{"compound": "orthorhombic CoPt6In", "space_group": "No. 47", "system": "Ru incorporated on the Co sublattice (RuCo), 1 in 4", "method": "PBEsol", "substitutional energy [eV]": 0.5}
{"compound": "Zn2SiO4 phase II", "system": "vanadium incorporated on the Si sublattice, 1 in 4", "method": "PBEsol", "substitutional energy [eV]": 2.1}
{"compound": "trigonal Ag5Cu", "space_group": "No. 164", "system": "Mn incorporated on the Cu sublattice (MnCu), 1 in 4", "method": "rev-vdW-DF2", "remark": "doubtful: it includes the strain energy of another functional's geometry", "substitutional energy [eV]": 0.5}
{"compound": "tetragonal Al2CS", "space_group": "No. 115", "system": "P incorporated on the C sublattice (PC), 1 in 8", "method": "PBEsol", "remark": "doubtful", "substitutional energy [eV]": -0.9}
{"compound": "monoclinic SrCaSn2Te4", "space_group": "No. 10", "system": "Ge incorporated on the Sn sublattice (GeSn) (site 1 of 2), 1 in 8", "method": "r2SCAN", "substitutional energy [eV]": 0.8}
{"compound": "C11b Cr2Al", "space_group": "No. 139", "system": "Rh incorporated on the Cr sublattice (RhCr), 1 in 18", "method": "r²SCAN-L", "substitutional energy [eV]": -0.9}
{"compound": "cubic TiAl3", "system": "Mg incorporated on the Al sublattice (MgAl), 1 in 24", "method": "r²SCAN+rVV10", "substitutional energy [eV]": 0.6}
{"compound": "B20 PdAl", "system": "Co incorporated on the Al sublattice (CoAl), 1 in 16", "method": "r²SCAN+rVV10", "substitutional energy [eV]": 2.4}
{"compound": "monoclinic SnGe4S2Te3", "space_group": "No. 8", "system": "Se incorporated on the S sublattice (SeS) (3-fold site), 1 in 6", "method": "PBEsol", "substitutional energy [eV]": 0.0}
{"compound": "trigonal Y3Sb2Se", "space_group": "No. 164", "system": "I incorporated on the Se sublattice (ISe), 1 in 4", "method": "TM", "remark": "doubtful: it includes the strain energy of another functional's geometry", "substitutional energy [eV]": 2.0}
{"compound": "tetragonal Sr2PdAg", "space_group": "No. 123", "system": "La incorporated on the Sr sublattice (LaSr), 1 in 16", "method": "r2SCAN", "substitutional energy [eV]": -0.3}
{"compound": "tetragonal FeNi6Ge", "space_group": "No. 123", "system": "Pt incorporated on the Fe sublattice (PtFe), 1 in 4", "method": "r²SCAN+rVV10", "remark": "doubtful: it includes the strain energy of another functional's geometry", "substitutional energy [eV]": 0.7}
{"compound": "tetragonal Ta2Si", "space_group": "No. 140", "system": "Pt incorporated on the Ta sublattice (PtTa), 1 in 16", "method": "optB88-vdW", "remark": "doubtful: it includes the strain energy of another functional's geometry", "substitutional energy [eV]": 0.3}
{"compound": "hexagonal LaRh6Si4", "space_group": "No. 187", "system": "As incorporated on the Si sublattice (AsSi) (8-fold site), 1 in 12", "method": "TM", "remark": "doubtful: it includes the strain energy of another functional's geometry", "substitutional energy [eV]": 0.6}
{"compound": "tetragonal La2Ir2Pt2P3", "space_group": "No. 119", "system": "As incorporated on the P sublattice (AsP) (5-fold site), 1 in 12", "method": "optPBE-vdW", "remark": "doubtful: it includes the strain energy of another functional's geometry", "substitutional energy [eV]": 0.6}
{"compound": "orthorhombic Ca2RuIrSn4", "space_group": "No. 38", "system": "Ag incorporated on the Ir sublattice (AgIr), 1 in 4", "method": "HSE06", "substitutional energy [eV]": 1.2}
{"compound": "L12 TiPd3", "system": "Cd incorporated on the Ti sublattice (CdTi), 1 in 8", "method": "r2SCAN", "substitutional energy [eV]": 0.7}
{"compound": "trigonal Pt2In3", "space_group": "No. 164", "system": "Ir incorporated on the In sublattice (IrIn) (6-fold site), 1 in 18", "method": "PBEsol", "remark": "doubtful", "substitutional energy [eV]": 2.3}
{"compound": "NaScP2S6", "space_group": "Fdd2", "system": "Mg substituting for Sc, 1 in 4", "method": "r2SCAN", "substitutional energy [eV]": 3.4}
{"compound": "Al4PAs3", "space_group": "P-4m2", "system": "Be substituting for Al (next to 4 As), 1 in 16", "method": "PBEsol", "substitutional energy [eV]": 1.3}
{"compound": "monoclinic Ir2Ga9", "space_group": "No. 7", "system": "Zn incorporated on the Ga sublattice (ZnGa) (site 4 of 9), 1 in 36", "method": "HSE06", "remark": "doubtful: it includes the strain energy of another functional's geometry", "substitutional energy [eV]": 0.2}
{"compound": "SrCa2Cu2", "space_group": "P4/mbm", "system": "Y substituting for Sr, 1 in 6", "method": "rev-vdW-DF2", "remark": "doubtful: it includes the strain energy of another functional's geometry", "substitutional energy [eV]": -0.2}
{"compound": "orthorhombic Hf2Zr2CN", "space_group": "No. 65", "system": "Cl incorporated on the N sublattice (ClN), 1 in 4", "method": "r2SCAN", "substitutional energy [eV]": 2.9}
{"compound": "monoclinic Mg3HfIn4", "space_group": "No. 12", "system": "Zn incorporated on the In sublattice (ZnIn), 1 in 16", "method": "N12", "remark": "doubtful: it includes the strain energy of another functional's geometry", "substitutional energy [eV]": 0.0}
{"compound": "γ-InSe", "system": "Al incorporated on the Se sublattice (AlSe) (site 2 of 2), 1 in 14", "method": "rVV10", "remark": "doubtful", "substitutional energy [eV]": 2.6}
{"compound": "orthorhombic Y5Rh2Au", "space_group": "No. 69", "system": "In incorporated on the Au sublattice (InAu), 1 in 4", "method": "r²SCAN+SOC", "remark": "doubtful: it includes the strain energy of another functional's geometry", "substitutional energy [eV]": 0.6}
{"compound": "Ag3Cu2Al3", "space_group": "R3m", "system": "Ga substituting for Al (next to 9 Al and 3 Cu), 1 in 12", "method": "PBEsol", "substitutional energy [eV]": 0.1}
{"compound": "2H-WS2", "space_group": "P63/mmc", "system": "Lu substituting for W, 1 in 8", "method": "rVV10", "substitutional energy [eV]": 0.6}
{"compound": "Mn23C6", "space_group": "Fm-3m", "system": "Fe substituting for Mn (3-fold site), 1 in 23", "method": "MACE-MPA-0 (machine-learned potential)", "substitutional energy [eV]": 0.4}
{"compound": "YIrSi3", "space_group": "I4mm", "system": "Ga substituting for Si (5-fold site), 1 in 15", "method": "PBEsol", "substitutional energy [eV]": 0.3}
{"compound": "orthorhombic Sr2AgGa4Ge3", "space_group": "No. 21", "system": "In incorporated on the Ga sublattice (InGa) (site 2 of 3), 1 in 12", "method": "LDA", "remark": "doubtful: it includes the strain energy of another functional's geometry", "substitutional energy [eV]": 0.4}
{"compound": "CrB-type ScSi", "system": "Hf incorporated on the Sc sublattice (HfSc), 1 in 14", "method": "AM05", "remark": "doubtful: it includes the strain energy of another functional's geometry", "substitutional energy [eV]": 0.1}